Calculated properties

## originally adsorbate-free Si(111) in the (2×2) adatom/rest-atom reconstruction, with 19.5 F nm⁻² added by adsorption, reaction F(g) → F(surface), 1.53 nm² slab cell
r2SCAN+rVV10 results
remark: this method missed its lab check on metals; a rebuilt layer, which a real surface needn't reach
ΔEr averaged over coverage from 0 to this value: -5.27 eV

## initially bare Rh(100), after adsorbing 0.9 N per nm², reaction N(g) → N(surface), 1.15 nm² cell
rev-vdW-DF2//r2SCAN+rVV10 results
remark: r2SCAN+rVV10 missed its lab check
ΔEr averaged over coverage from 0 to this value: -5.75 eV

## initially bare Ir(100), after adsorbing 27.2 F per nm², reaction 1/2 F2(g) → F(surface), 1.18 nm² cell
rev-vdW-DF2//r2SCAN+rVV10 results
remark: r2SCAN+rVV10 missed its lab check; a rebuilt layer, which a real surface needn't reach
ΔEr averaged over coverage from 0 to this value: -2.05 eV
average ΔE of reaction over the coverage range from 20.4 per nm² to the present coverage: -1.60 eV

## C54-TiSi2(001), restructured from the clean surface, after adsorbing 7.7 O per nm², reaction H2O(g) → O(surface) + H2(g), 1.57 nm² slab cell
r2SCAN+rVV10 results
remark: not checked against measurements; a rebuilt layer, which a real surface needn't reach
ΔEr averaged over coverage from 0 to this value: -1.74 eV

## Ge(110) with a full H monolayer, one per outermost Ge, plus 26.5 adsorbed O per nm², reaction O(g) → O(surface), 1.36 nm² slab cell
RPBE//r2SCAN+rVV10 results
remark: r2SCAN+rVV10 missed its lab check on metals; a rebuilt layer, which a real surface needn't reach
ΔEr averaged over coverage from 0 to this value: -5.04 eV

## NiSi(010) (Pnma, b < a and b < c) with 10.6 N atoms per nm² adsorbed on the clean surface, reaction NH3(g) → N(surface) + 3/2 H2(g), 1.13 nm² slab cell
RPBE//r2SCAN+rVV10 results
remark: not checked against measurements; a rebuilt layer, which a real surface needn't reach; the starting surface has a lower form
ΔEr averaged over coverage from 0 to this value: 0.52 eV

## originally adsorbate-free diamond(100) with rows of non-buckled dimers in 2×1 order, with 19.8 Cl nm⁻² added by adsorption, reaction 1/2 Cl2(g) → Cl(surface), 1.01 nm² slab cell
HSE06//r2SCAN+rVV10 results
remark: r2SCAN+rVV10 missed its lab check on metals; a rebuilt layer, which a real surface needn't reach; r2SCAN+rVV10's magnetism here may be an artefact
ΔEr averaged over coverage from 0 to this value: -0.45 eV
average ΔE of reaction over the coverage range from 15.8 per nm² to the present coverage: 0.75 eV

## initially bare bixbyite In2O3(111) surface at an adsorbed HBr coverage of 5.1 nm⁻², reaction HBr(g) → HBr(surface, split or whole), 1.78 nm² slab cell
RPBE//r2SCAN+rVV10 results
remark: not checked against measurements; a rebuilt layer, which a real surface needn't reach
average ΔE of reaction over the coverage range from 3.4 per nm² to the present coverage: -1.05 eV

## initially bare monoclinic WO3 (001) surface after exchanging 5.5 O nm⁻² for 2 Br apiece, reaction O(surface) + Br2(g) → 2 Br(surface) + 1/2 O2(g), 1.08 nm² slab cell
HSE06//r2SCAN+rVV10 results
remark: not checked against measurements; a rebuilt layer, which a real surface needn't reach
ΔEr averaged over coverage from 0 to this value: 1.63 eV

## I-adsorbed InP(110) (θ = 2.7 I/nm², initially adsorbate-free surface), reaction 1/2 I2(g) → I(surface), 1.47 nm² slab cell
RPBE//r2SCAN+rVV10 results
remark: r2SCAN+rVV10 missed its lab check on metals; a rebuilt layer, which a real surface needn't reach
ΔEr averaged over coverage from 0 to this value: -0.92 eV
average ΔE of reaction over the coverage range from 1.4 per nm² to the present coverage: -1.14 eV

## initially bare Ru(10-10), after adsorbing 13.1 F per nm², reaction 1/2 F2(g) → F(surface), 0.92 nm² cell
rev-vdW-DF2//r2SCAN+rVV10 results
remark: r2SCAN+rVV10 missed its lab check; r2SCAN+rVV10's magnetism here may be an artefact
ΔEr averaged over coverage from 0 to this value: -2.99 eV
average ΔE of reaction over the coverage range from 8.7 per nm² to the present coverage: -2.70 eV

## F-adsorbed ZrN(100) (θ = 19.1 F/nm², initially adsorbate-free surface), reaction 1/2 F2(g) → F(surface), 0.84 nm² slab cell
r2SCAN+rVV10 results
remark: not checked against measurements; a rebuilt layer, which a real surface needn't reach; the slab may be too thin
ΔEr averaged over coverage from 0 to this value: -4.58 eV
average ΔE of reaction over the coverage range from 14.3 per nm² to the present coverage: -4.04 eV

## GaN(0001) (initially 0.75 ML NH2 + 0.25 ML NH3 filling the Ga top sites) with 5.7 Br atoms per nm² in place of NH2, reaction NH2(surface) + HBr(g) → Br(surface) + NH3(g), 1.05 nm² slab cell
rev-vdW-DF2//r2SCAN+rVV10 results
remark: not checked against measurements; a rebuilt layer, which a real surface needn't reach; the polar slab has an unscreened field
ΔEr averaged over coverage from 0 to this value: -0.90 eV
average ΔE of reaction over the coverage range from 2.9 per nm² to the present coverage: -0.73 eV

## 18.6 F/nm² adsorbed on the initially bare 4H-SiC (11-20) surface, reaction HF(g) → F(surface) + 1/2 H2(g), 1.07 nm² slab cell
HSE06//r2SCAN+rVV10 results
remark: r2SCAN+rVV10 missed its lab check on metals; a rebuilt layer, which a real surface needn't reach
ΔEr averaged over coverage from 0 to this value: -1.18 eV

## initially bare α-quartz SiO2(0001), closed by siloxane bridges, after replacing 0.7 O per nm² by S, reaction O(surface) + H2S(g) → S(surface) + H2O(g), 1.44 nm² slab cell
rev-vdW-DF2//r2SCAN+rVV10 results
remark: not checked against measurements
ΔEr averaged over coverage from 0 to this value: 1.56 eV

## O-covered Nb(110) at a coverage of 3.3 O atoms/nm², starting from the clean surface, reaction O(g) → O(surface), 0.92 nm² slab cell
rev-vdW-DF2//r2SCAN+rVV10 results
remark: r2SCAN+rVV10 missed its lab check
ΔEr averaged over coverage from 0 to this value: -8.06 eV

## initially bare (0001) surface of α-Al2O3 after O → 2 Cl exchange at 5.1 O sites per nm², reaction O(surface) + 2 HCl(g) → 2 Cl(surface) + H2O(g), 1.37 nm² slab cell
HSE06//r2SCAN+rVV10 results
remark: not checked against measurements; a rebuilt layer, which a real surface needn't reach
average ΔE of reaction over the coverage range from 2.9 per nm² to the present coverage: 0.39 eV

## Br-covered Ag(111) at a coverage of 6.9 Br atoms/nm², starting from the clean surface, reaction Br(g) → Br(surface), 0.86 nm² slab cell
r2SCAN+rVV10 results
remark: this method missed its lab check; a rebuilt layer, which a real surface needn't reach
ΔEr averaged over coverage from 0 to this value: -2.86 eV

## bare m-ZrO2(001) in a rearranged geometry after 1:2 exchange of oxygen for bromine at 5.6 O sites/nm², reaction O(surface) + Br2(g) → 2 Br(surface) + 1/2 O2(g), 1.07 nm² slab cell
RPBE//r2SCAN+rVV10 results
remark: not checked against measurements; a rebuilt layer, which a real surface needn't reach
ΔEr averaged over coverage from 0 to this value: 0.98 eV

## initially clean rutile TiO2(110) with 5.2 O atoms per nm² each replaced by 2 Br atoms, reaction O(surface) + 2 HBr(g) → 2 Br(surface) + H2O(g), 1.15 nm² slab cell
rev-vdW-DF2//r2SCAN+rVV10 results
remark: not checked against measurements; a rebuilt layer, which a real surface needn't reach; sensitive to the slab's thickness
ΔEr averaged over coverage from 0 to this value: -0.46 eV
average ΔE of reaction over the coverage range from 3.5 per nm² to the present coverage: 0.05 eV

## rearranged, fluorinated (-111) surface of monoclinic HfO2 with fluorine on it, after adsorbing 1.5 molecules of HF per square nanometer, reaction HF(g) → HF(surface, split or whole), 1.31 nm² slab cell
HSE06//r2SCAN+rVV10 results
remark: not checked against measurements; a rebuilt layer, which a real surface needn't reach
ΔEr averaged over coverage from 0 to this value: -1.25 eV
average ΔE of reaction over the coverage range from 0.8 per nm² to the present coverage: -1.61 eV

## S-covered W(110) at a coverage of 10.6 S atoms/nm², starting from the clean surface, reaction H2S(g) → S(surface) + H2(g), 0.85 nm² slab cell
rev-vdW-DF2//r2SCAN+rVV10 results
remark: r2SCAN+rVV10 missed its lab check
ΔEr averaged over coverage from 0 to this value: -2.41 eV

## Cl-adsorbed AlN(10-10) (θ = 4.3 Cl/nm², initially adsorbate-free surface), reaction 1/2 Cl2(g) → Cl(surface), 0.93 nm² slab cell
r2SCAN+rVV10 results
remark: not checked against measurements; a rebuilt layer, which a real surface needn't reach
average ΔE of reaction over the coverage range from 2.2 per nm² to the present coverage: -2.14 eV

## Cl-covered Au(111) at a coverage of 3.4 Cl atoms/nm², starting from the clean surface, reaction HCl(g) → Cl(surface) + 1/2 H2(g), 0.87 nm² slab cell
r2SCAN+rVV10 results
remark: this method missed its lab check
ΔEr averaged over coverage from 0 to this value: -0.34 eV